{"compound": "PbCO2Cl", "space_group": "C2/m", "method": "SevenNet-0 (machine-learned potential)", "ΔHf [eV/atom]": -1.27}
{"compound": "Zr3Pt3GeSi2", "space_group": "Imm2", "method": "GGA-PBEsol", "remark": "doubtful", "electron band mass [m_0]": 1.13}
{"compound": "monoclinic Pt2P3N", "space_group": "P21", "system": "uniaxial [010] strain of -4.5%, laterally clamped", "method": "GGA-PBEsol", "strain energy per atom [meV per atom]": 39.91, "tension-positive uniaxial stress [GPa]": -21.53}
{"compound": "Rb2LiYF6", "space_group": "Fm-3m", "method": "r²SCAN", "lowest q = 0 optical phonon frequency ν_opt (minus sign if imaginary) [cm⁻¹]": 76.31, "average electronic part of the relative permittivity": 2.165, "directionally averaged long-wavelength refractive index": 1.472, "birefringence (ne − no)": 0.000}